DFT results

Formula, Symmetry, Method, Remark, Electron effective mass m* [m_0]
SnCdAg2Te3Se, "Cm, No. 8", TASK, -, 0.09
WMoO6, "P1, No. 1", PBEsol, doubtful, 0.74